DFT results

Task: estimate the DFT-r2SCAN result for the (1 0 1) surface of Zr₃Pd₄Bi₂Sb₂ (zirconium palladium bismuth antimonide) (I4̄2m) (outermost layer a half layer of Bi, subsurface Pd, from the bulk band edges).
Answer: electron affinity 3.84 eV